Computed values

We ran r2SCAN meta-GGA on an O atom (neighbours Ga at 1.85 Å (which has 4 O), Ga at 1.86 Å (3 O), In at 2.22 Å (5 O); 3.1 Å from the defect) at an O vacancy (charge +1; the missing O was bonded to 2 In and 1 Ga; nearest metals Ga at 1.8 Å, In at 2.4 Å, In at 3.0 Å, Zn at 3.1 Å and In at 3.4 Å) in underdense amorphous InGaZnO<sub>4</sub> of density 5.53 g/cm³ (remark: not checked against measurements; a learned potential made the glass; it may ionize in a larger cell; this form is never the stable one in HSE06) and found that its isotropic ¹⁷O hyperfine coupling is -78.1 MHz, its principal ¹⁷O hyperfine value (smallest in size) is -71.7 MHz, its principal ¹⁷O hyperfine value (middle in size) is -72.0 MHz and its principal ¹⁷O hyperfine value (largest in size) is -90.6 MHz.
When the reaction Ru(tmm)(CO)3 → Ru(tmm)(CO)2* + CO (Ru(tmm)(CO)3 = tricarbonyl(trimethylenemethane)ruthenium) at a full inhibitor layer of benzoic acid (bound by PhCOOH + OH* → C7H5O2* + H2O; 0.7 per nm²) on methylated amorphous SiO<sub>2</sub> with 2.8 × 10¹⁴ Si-CH<sub>3</sub>/cm² and 1.4 × 10¹⁴ OH/cm² (SiOCH model) (10 Pa gas pressure, 1.45 nm² cell) is calculated with transition-state theory on HSE06-D3(BJ)//r2SCAN+rVV10 (remark: not checked against measurements; one patch of a glass that a learned potential made; the slab may have a lower form; with estimated vibrations), the Arrhenius activation energy of the reaction from the adsorbed state (250 °C) is 1.73 eV, the log10 of the rate constant of the reaction from the adsorbed state in s⁻¹ (250 °C) is -3.6, the log10 of the reverse rate constant in s⁻¹ (250 °C) is 8.5, the Arrhenius activation energy of desorption of the gaseous product (250 °C) is 0.34 eV, the log10 of the rate constant of desorption of the gaseous product in s⁻¹ (250 °C) is 10.7 and the log10 of the reaction probability per collision (250 °C) is -15.6.